{"compound": "Ir transport along the (10-11)/[1-210] symmetric tilt grain boundary in hexagonal close-packed Ru", "method": "GGA-PBEsol", "remark": "the same calculation in r2SCAN missed its lab check", "relative energy of substitutional Ir, referenced to the most stable Ir state there [eV]": 0.00, "E(Ir_Ru + V_Ru pair) − E(most stable Ir state there) [eV]": 2.06}